First-principles data

ωB97X-D3(BJ) gives gaseous Hf(EtCp)(NMe2)3⁺ (doublet, cation of: tris(dimethylamido)(ethylcyclopentadienyl)hafnium) a smallest hafnium–carbon internuclear separation (central atom to ligand) of 2.458 angstrom, a max. central atom-ligand distance d(Hf-C) of 2.524 angstrom, a smallest hafnium–nitrogen internuclear separation (central atom to ligand) of 2.009 angstrom, a max. central atom-ligand distance d(Hf-N) of 2.250 angstrom, a smallest EtCp-Hf-N angle of 107 degrees and a largest EtCp-Hf-N angle of 120 degrees.
PBE0-D3(BJ) predicts that gaseous Hf(MeCp)(NMe2)3 has a shortest Hf-C distance, centre to ligand of 2.527 angstrom, a longest Hf-C bond length, centre to ligand of 2.549 angstrom, a central-atom-to-ligand Hf-N distance of 2.050 angstrom, a q(Hf) of the central atom, IAO of 1.34 e and a central-atom Hf charge from Bader charge analysis of 2.38 e.
ωB97X-D3(BJ) predicts that gaseous HfCp2F⁺ (singlet, cation of: bis(cyclopentadienyl)fluorohafnium) has a smallest hafnium–carbon internuclear separation (central atom to ligand) of 2.450 angstrom, a max. central atom-ligand distance d(Hf-C) of 2.476 angstrom, a d(Hf–F) of 1.912 angstrom, a Cp–Hf–Cp bond angle of 135 deg and a θ(Cp-Hf-F) of 112 deg.
PBE0-D3(BJ) gives gaseous HfCp2(NEtMe)2 a shortest Hf-C distance, centre to ligand of 2.521 angstrom, a longest Hf-C bond length, centre to ligand of 2.572 angstrom, a central-atom-to-ligand Hf-N distance of 2.077 angstrom, a q(Hf) of the central atom, IAO of 1.29 e and a central-atom Hf charge from Bader charge analysis of 2.31 e.
PBE0-D3(BJ) gives gaseous HfCpH3 a shortest Hf-C distance, centre to ligand of 2.464 angstrom, a longest Hf-C bond length, centre to ligand of 2.475 angstrom, a central-atom-to-ligand Hf-H distance of 1.850 angstrom, a q(Hf) of the central atom, IAO of 1.24 e and a central-atom Hf charge from Bader charge analysis of 2.20 e.
ωB97X-D3(BJ) gives gaseous HfCpMe2 (name: (cyclopentadienyl)dimethylhafnium) a smallest hafnium–carbon internuclear separation (central atom to ligand) of 2.239 angstrom, a max. central atom-ligand distance d(Hf-C) of 2.551 angstrom, a θ_C-Hf-C of 115 deg, a minimum carbon–hafnium–cyclopentadienyl angle of 116 deg and a largest C–Hf–cyclopentadienyl angle of 129 deg.
ωB97X-D3(BJ) predicts that gaseous Hf(CH2tBu)Cl3⁺ (doublet, rearranged, cation of: trichloro(neopentyl)hafnium) has a shortest Hf–C distance of 2.471 angstrom and a shortest Hf–Cl distance of 2.284 angstrom.
ωB97X-D3(BJ) predicts that gaseous HfCp(NMe2)⁻ (doublet, anion of: (cyclopentadienyl)(dimethylamido)hafnium) has a smallest hafnium–carbon internuclear separation (central atom to ligand) of 2.481 angstrom, a max. central atom-ligand distance d(Hf-C) of 2.627 angstrom, a d(Hf–N) of 2.091 angstrom and a θ(Cp-Hf-N) of 173 deg.
ωB97X-D3(BJ) predicts that gaseous HfCp2(NH2)⁺ (singlet, cation of: amidobis(cyclopentadienyl)hafnium) has a smallest hafnium–carbon internuclear separation (central atom to ligand) of 2.458 angstrom, a max. central atom-ligand distance d(Hf-C) of 2.480 angstrom, a d(Hf–N) of 2.017 angstrom, a Cp–Hf–Cp bond angle of 139 deg and a θ(Cp-Hf-N) of 110 deg.
ωB97X-D3(BJ) gives gaseous HfCpBr3⁺ (doublet, cation of: tribromo(cyclopentadienyl)hafnium) a smallest hafnium–carbon internuclear separation (central atom to ligand) of 2.541 angstrom, a max. central atom-ligand distance d(Hf-C) of 2.608 angstrom, a smallest hafnium–bromine internuclear separation (central atom to ligand) of 2.439 angstrom, a max. central atom-ligand distance d(Hf-Br) of 2.461 angstrom, a minimum bond angle θ(Br–Hf–Br) of 108 deg and a widest angle at hafnium between two Hf–Br bonds of 110 deg.
ωB97X-D3(BJ) gives gaseous HfCp2F2 (name: bis(cyclopentadienyl)difluorohafnium) a smallest hafnium–carbon internuclear separation (central atom to ligand) of 2.507 angstrom, a max. central atom-ligand distance d(Hf-C) of 2.526 angstrom, a center-to-ligand Hf-F separation of 1.947 angstrom, a Cp–Hf–Cp bond angle of 130 deg, a θ(Cp-Hf-F) of 106 deg and a θ_F-Hf-F of 100 deg.
PBE0-D3(BJ) gives gaseous HfCp2Cl2 a shortest Hf-C distance from centre to ligand of 2.479 angstrom, a longest Hf-C bond length from the central atom to a ligand of 2.52 angstrom, a Hf-Cl coordination bond length, from central Hf to ligand Cl of 2.399 angstrom, a partial charge on the central Hf from intrinsic atomic orbitals of 1.23 e and a Q$_{Bader}$(Hf), central atom of 2.26 e.
PBE0-D3(BJ) gives gaseous HfCp2I2 a shortest Hf-C distance, centre to ligand of 2.464 angstrom, a longest Hf-C bond length, centre to ligand of 2.515 angstrom, a central-atom-to-ligand Hf-I distance of 2.798 angstrom, a q(Hf) of the central atom, IAO of 1.04 e and a central-atom Hf charge from Bader charge analysis of 2.10 e.
ωB97X-D3(BJ) gives gaseous HfCpCl2⁻ (singlet, anion of: dichloro(cyclopentadienyl)hafnium) (remark: a ground state's spin is unsure) a smallest hafnium–carbon internuclear separation (central atom to ligand) of 2.319 angstrom, a max. central atom-ligand distance d(Hf-C) of 2.546 angstrom, a smallest hafnium–chlorine internuclear separation (central atom to ligand) of 2.420 angstrom, a max. central atom-ligand distance d(Hf-Cl) of 2.430 angstrom, a θ_Cl-Hf-Cl of 116 deg and a minimum chlorine–hafnium–cyclopentadienyl angle of 116 deg.
ωB97X-D3(BJ) predicts that gaseous HfCp2H2⁻ (doublet, anion of: bis(cyclopentadienyl)dihydridohafnium) has a smallest hafnium–carbon internuclear separation (central atom to ligand) of 2.441 angstrom, a max. central atom-ligand distance d(Hf-C) of 2.538 angstrom, a center-to-ligand Hf-H separation of 1.913 angstrom, a Cp–Hf–Cp bond angle of 139 deg, a minimum cyclopentadienyl–hafnium–hydrogen angle of 104 deg and a largest Cg–Hf–H angle (Cg = Cp ring centroid) of 105 deg.
ωB97X-D3(BJ) predicts that gaseous HfCp2Me2⁻ (doublet, anion of: bis(cyclopentadienyl)dimethylhafnium) (remark: more diffuse functions might bind the anion more; the ion is at best metastable) has a smallest hafnium–carbon internuclear separation (central atom to ligand) of 2.345 angstrom, a max. central atom-ligand distance d(Hf-C) of 2.550 angstrom, a θ_C-Hf-C of 83 deg, a minimum carbon–hafnium–cyclopentadienyl angle of 106 deg, a largest C–Hf–cyclopentadienyl angle of 107 deg and a Cp–Hf–Cp bond angle of 136 deg.
ωB97X-D3(BJ) gives gaseous Hf(MeCp)2⁻ (quartet, anion of: bis(methylcyclopentadienyl)hafnium) (remark: more diffuse functions might bind the anion more) a smallest hafnium–carbon internuclear separation (central atom to ligand) of 2.433 angstrom, a max. central atom-ligand distance d(Hf-C) of 2.494 angstrom and a MeCp-Hf-MeCp angle of 145 degrees.
ωB97X-D3(BJ) gives gaseous Hf(MeCp)2(OMe)⁺ (singlet, cation of: methoxobis(methylcyclopentadienyl)hafnium) a smallest hafnium–carbon internuclear separation (central atom to ligand) of 2.455 angstrom, a max. central atom-ligand distance d(Hf-C) of 2.495 angstrom, a d(Hf–O) of 1.902 angstrom, a MeCp-Hf-MeCp angle of 134 degrees and a MeCp-Hf-O angle of 113 degrees.
PBE0-D3(BJ) gives gaseous HfCpCl3 a shortest Hf-C distance, centre to ligand of 2.472 angstrom, a longest Hf-C bond length, centre to ligand of 2.480 angstrom, a central-atom-to-ligand Hf-Cl distance of 2.337 angstrom, a q(Hf) of the central atom, IAO of 1.23 e and a central-atom Hf charge from Bader charge analysis of 2.35 e.